Task: estimate the r2SCAN meta-GGA result for Cu₇Au [Fm3̄m, No. 225].
Answer: density 10.85 g/cm³, energy above competing phases 24 meV/atom, cohesive energy 3.82 eV/atom and states at Fermi level 0.27 per eV per atom

Q: What does r2SCAN+rVV10 give for Ba₂Nb₂TeO₁₀ [Pbca, No. 61]?
A: The density is 5.58 g/cm³, the energy above competing phases is -35 meV/atom and the cohesive energy is 6.00 eV/atom.

Q: What does r2SCAN meta-GGA give for NiAs-type titanium monoselenide?
A: The density is 5.83 g/cm³, the energy above competing phases is 32 meV/atom, the cohesive energy is 4.85 eV/atom and the states at Fermi level is 0.56 per eV per atom.

Task: estimate the r2SCAN meta-GGA result for NiPt₂ [I4/mmm, No. 139].
Answer: density 17.91 g/cm³, energy above competing phases -9 meV/atom, cohesive energy 5.46 eV/atom and states at Fermi level 0.75 per eV per atom